DFT results

1. hexagonal BiSc$_2$Se [P$\bar{6}$m2, No. 187]: r²SCAN+rVV10 net moment 0.00 μB/atom